PBEsol run on Mg₂ScCu₃ (P4/mmm, No. 123) finished: compression modulus = 80 GPa
MACE-MPA-0 (machine-learned potential) run on Ba₂SmZrO₆ (C2/m, No. 12) finished: compression modulus = 101 GPa
PET-OMAD-S (machine-learned potential) run on Ni₆In₂N (Fm-3m, No. 225) finished: compression modulus = 162 GPa
HSE06 run on CaMgLa2 (Fm-3m) finished: compression modulus = 28 GPa
PBEsol run on ordered KBeP₀.₅As₀.₅ (P-6m2, No. 187) finished: compression modulus = 45 GPa
HSE06 run on Ta₂TiSiC₄ (P3m1, No. 156) finished: compression modulus = 206 GPa
PET-OMat-S (machine-learned potential) run on MgCd₃Zn₃S₇ (R3m, No. 160) finished: compression modulus = 58 GPa
PBEsol run on Zr₄PdAg (Cmmm, No. 65) finished: compression modulus = 124 GPa
MACE-MPA-0 (machine-learned potential) run on TiVGe (I4/mmm, No. 139) finished: compression modulus = 151 GPa
PBEsol run on K₃Na₆As₂P (Immm, No. 71) finished: compression modulus = 23 GPa
PBEsol run on SrRh2Sn2 (I4/mmm) finished: compression modulus = 87 GPa
PBEsol run on Cs₂H₂S (I4/mmm, No. 139) finished: compression modulus = 17 GPa
PBEsol run on MgSrZn2O4 (I-42m) finished: compression modulus = 99 GPa
PBEsol run on ordered In₀.₅Ga₁.₅S₂Te (Cm, No. 8) finished: compression modulus = 24 GPa
EAM (force field) run on Cu₂Al₇ (P-31m, No. 162) finished: compression modulus = 97 GPa
PET-MAD-S 1.6 (machine-learned potential) run on Ba2CuAgGe6 (Amm2) finished: compression modulus = 62 GPa
optPBE-vdW run on Pb2SnS2Se (P3m1) finished: compression modulus = 43 GPa
SevenNet-l3i5 (machine-learned potential) run on ZnTlAlSeTe₃ (P1, No. 1) finished: compression modulus = 27 GPa
PBEsol run on K₂NiF₂Br₂ (C2/m, No. 12) finished: compression modulus = 26 GPa
PBEsol run on MgLaCu2 (P63/mmc) finished: compression modulus = 66 GPa
PET-MAD-S 1.6 (machine-learned potential) run on Tl₃In₂Cl₂Br₃ (Cm, No. 8) finished: compression modulus = 19 GPa
HISS run on LaPdCuZn (R3m) finished: compression modulus = 74 GPa
LDA run on ZrAlC₂ (P4/mmm, No. 123) finished: compression modulus = 208 GPa
MACE-MPA-0 (machine-learned potential) run on NbAu₆Ga (P4/mmm, No. 123) finished: compression modulus = 130 GPa
vdW-DF3-opt1 run on HfScZn₂ (Fm-3m, No. 225) finished: compression modulus = 106 GPa
PBEsol run on WIr₂Ga (P4/mmm, No. 123) finished: compression modulus = 290 GPa
r2SCAN run on M-YNbO₄ finished: compression modulus = 152 GPa
PET-MAD-S 1.6 (machine-learned potential) run on HfZrCS (P6₃mc, No. 186) finished: compression modulus = 155 GPa
PBEsol run on CoPt7 (I4/mmm) finished: compression modulus = 277 GPa
PBEsol run on ordered Sr₁.₇₅Ca₀.₂₅As (R3m, No. 160) finished: compression modulus = 16 GPa
PET-MAD-S 1.6 (machine-learned potential) run on ZrTiIr6 (P4/mmm) finished: compression modulus = 248 GPa
PET-OMat-S (machine-learned potential) run on NiAuIn₄ (P4/mmm, No. 123) finished: compression modulus = 60 GPa